Calculated properties

Formula; System; Theory; Remark; ΔE_rxn (separated reactants → adsorbed products) [eV]
clean (0001) surface of ruthenium; "reaction Ru(EtCp)2 → C14H17Ru* + H* (by C-H scission; Ru(EtCp)2 = bis(ethylcyclopentadienyl)ruthenium) at a full inhibitor layer of chlorotrimethylsilane (bound by SiMe3Cl → SiC3H8Cl* + ½ H2; 1.9 per nm²), less one molecule per cell,, cell footprint 1.57 nm²"; r²SCAN+rVV10; "not checked against measurements; the inhibitors move aside, over an unknown barrier; the reference layer relaxed to a lower form"; -1.74